DFT results

We ran DD-PBE0 on HSE06 geometries on a lithium–titanium defect pair (Li_{i}–Ti_{Hf}) in monoclinic hafnia in P2_1/c, #14 (charge -1, spin 1, about C1 symmetry, nucleus: Ti with 7 O at 2.09 to 2.38 Å and 1 Li at 2.31 Å, part of the defect and with the most spin) (remark: transition-metal guests' couplings missed their lab check; much of the isotropic part may be the PAW potential's error; the orbital term is left out, and may be large) and found that its ⁴⁷Ti isotropic hyperfine coupling constant is 38.0 MHz. We ran r2SCAN on HSE06 geometries on a substitutional palladium impurity at the titanium site (Pd_{Ti}) in rutile (titania) (charge -2, spin 1, about D2h symmetry, nucleus: Ti with 6 O at 1.86 to 2.00 Å, 3.57 Å from the atom with the most spin, mean of 4 alike) (remark: hardly checked against measurements for such a metal; much of the isotropic part may be the PAW potential's error; the orbital term is left out, and may be large; in a test radical the isotropic part was over 25% off the all-electron value) and found that its ⁴⁷Ti isotropic hyperfine coupling constant is 0.56 MHz. When a titanium–lithium defect pair (Ti_{Mg}–Li_{Mg}) in rock-salt magnesia (charge 0, spin 1/2, about Cs symmetry, nucleus: Ti with 6 O at 1.97 to 2.13 Å, part of the defect and with the most spin) is calculated with PBEsol on HSE06 geometries (remark: transition-metal guests' couplings missed their lab check; much of the isotropic part may be the PAW potential's error; the orbital term is left out, and may be large), the ⁴⁷Ti isotropic hyperfine coupling constant is 35.1 MHz. When a carbon–titanium defect pair (C_{i}–Ti_{Si}) in 4H-silicon carbide (4H polytype, charge -1, spin 1/2, on the quasi-cubic site of Si, about Cs symmetry, nucleus: Ti with 5 C at 1.91 to 2.09 Å, part of the defect, 1.91 Å from the atom with the most spin) is calculated with DD-PBE0 on HSE06 geometries (remark: transition-metal guests' couplings missed their lab check; much of the isotropic part may be the PAW potential's error; the orbital term is left out, and may be large), the ⁴⁷Ti isotropic hyperfine coupling constant is 7.14 MHz.